Calculated properties

AuO2F [C222_1] by r²SCAN+D3(BJ) (remark: doubtful) -> lattice parameter a 6.776 Å, b-axis length 7.618 Å
Hf3IrAu2Al3 [P-62m], 4 GPa by SCAN -> density of states N(E) averaged over approximately EF ± 0.2 eV 0.434 states/eV per atom
SrAuIn [Pnma], biaxially strained by +1.5% in the (001) plane by MS-PBEl -> density of states N(E) averaged over approximately EF ± 0.4 eV 0.492 states/eV per atom
LaPt4CuGa2 [C2/m] by SevenNet-l3i5 (machine-learned potential) -> formation energy per atom -0.74 eV per atom
RbIBr2 [R-3m], +2.4% axial strain in the [0001] direction by HSE06 -> me* 0.70 m₀
L11 PtCu [R-3m], -1.6% biaxial strain in the (10-10) plane by PBEsol -> density of states N(E) averaged over approximately EF ± 0.2 eV 0.434 states/eV per atom, Fermi-surface average of vF 7.217 10⁵ m/s, total energy per atom referenced to zero strain 8.804 meV/atom, average of the two in-plane principal stresses (tension taken as positive) -6.455 GPa
C6H4N2O4 [P2_1/c] by HSE06+D3 -> theoretical minimum direct energy gap 3.615 eV
Ga2Al5P4As3 [R3m], biaxially strained by +1% in the (10-10) plane by PET-OMAD-S (machine-learned potential) -> cell volume per atom 21.7 A^3/atom
VTl2F4 [I4/mmm], biaxially strained by -3% in the (110) plane by r²SCAN -> (110) out-of-plane strain 3.460 %
BeCd3S2Se2 [R3m] by r²SCAN -> bulk modulus B0 60 GPa
Nb2WMo4 [Fmm2], +1.2% axial strain in the [010] direction by PET-OMAD-S (machine-learned potential) -> cell volume per atom 16.0 A^3/atom
Ag6SbPSe6 [R3] by r²SCAN -> formation energy per atom -0.15 eV per atom